Simulation summary

GGA-PBE gives NiPtSi3 (P3m1) a density of electronic states g(E) within roughly 0.2 eV on either side of the Fermi level of 0.445 states/eV per atom.

GGA-PBEsol gives GaAgK2H6 (Fm-3m) (at 6 GPa) a density of electronic states g(E) within roughly 0.2 eV on either side of the Fermi level of 0.091 states/eV per atom.

optB88-vdW gives HgY (Pm-3m) (remark: doubtful: the average over energy may be far from the value at the Fermi level itself, and can even change the other way) a density of electronic states g(E) within roughly 0.2 eV on either side of the Fermi level of 1.196 states/eV per atom.

PBE+D3(BJ) gives Pt2ZrSe6 (P-3m1) (-1% uniaxial strain along [1-100]) a density of electronic states g(E) within roughly 0.2 eV on either side of the Fermi level of 0.147 states/eV per atom, a ΔE vs. the undeformed cell of 0.802 meV/atom and a longitudinal stress in uniaxial tension (+) or compression (−) of -1.202 GPa.

revPBE predicts that ZrNi3GeSi3 (Pm) (on the lattice of TiNi3GeSi3) has a density of electronic states g(E) within roughly 0.2 eV on either side of the Fermi level of 0.539 states/eV per atom.

GGA-PBEsol predicts that VMnAs2Br2 (Pm) (at 1.5 GPa) has a density of electronic states g(E) within roughly 0.2 eV on either side of the Fermi level of 0.547 states/eV per atom, a spin polarization P close to the Fermi level of -13.48 % and a largest local magnetic moment (spin contribution) of 2.708 μB.

LDA gives NiAl2 (I4/mmm) (-1% biaxial strain in the (001) plane) a density of electronic states g(E) within roughly 0.2 eV on either side of the Fermi level of 0.267 states/eV per atom and an average vF of 7.922 10⁵ m/s.

GGA-PBE gives Ti2CS (P63/mmc) (at 8 GPa) a density of electronic states g(E) within roughly 0.2 eV on either side of the Fermi level of 0.249 states/eV per atom.